Within r2SCAN+rVV10, NaI·2H2O (P-1) is found to have an exfoliation energy of the unrelaxed monolayer of 26.7 meV/Å², a center-to-center distance between adjacent layers in the bulk of 6.28 Å and a min. interlayer contact length of 2.61 Å. C8H6Br2Cu2N4 (P21/c) was studied in r2SCAN+rVV10, where its exfoliation energy of the unrelaxed monolayer equals 37.1 meV/Å², its center-to-center distance between adjacent layers in the bulk equals 5.86 Å and its min. interlayer contact length equals 2.73 Å. Within r2SCAN+rVV10, orthorhombic CuScSn2Se5 (Cmc2_1) is found to have an exfoliation energy of the unrelaxed monolayer of 54.5 meV/Å², a center-to-center distance between adjacent layers in the bulk of 9.07 Å and a min. interlayer contact length of 3.36 Å. orthorhombic YAgBi2S5 (Cmc2_1) was studied in r2SCAN+rVV10, where its exfoliation energy of the unrelaxed monolayer equals 115.5 meV/Å², its center-to-center distance between adjacent layers in the bulk equals 8.62 Å and its min. interlayer contact length equals 3.18 Å. Within r2SCAN+rVV10, monoclinic C3H5N2NaO4S (P2_1/c) is found to have an exfoliation energy of the unrelaxed monolayer of 58.9 meV/Å², a center-to-center distance between adjacent layers in the bulk of 9.20 Å and a min. interlayer contact length of 1.76 Å. orthorhombic C5H5AgClN3O3 (P2_12_12) was studied in r2SCAN+rVV10, where its exfoliation energy of the unrelaxed monolayer equals 25.8 meV/Å², its center-to-center distance between adjacent layers in the bulk equals 6.53 Å and its min. interlayer contact length equals 1.89 Å. triclinic Na5H29I2O24 (P-1) was studied in r2SCAN+rVV10, where its exfoliation energy of the unrelaxed monolayer equals 42.7 meV/Å², its center-to-center distance between adjacent layers in the bulk equals 4.97 Å and its min. interlayer contact length equals 1.74 Å. Within r2SCAN+rVV10, triclinic C22H16Cd3N30S6 (P-1) is found to have an exfoliation energy of the unrelaxed monolayer of 29.9 meV/Å², a center-to-center distance between adjacent layers in the bulk of 3.79 Å and a min. interlayer contact length of 2.44 Å.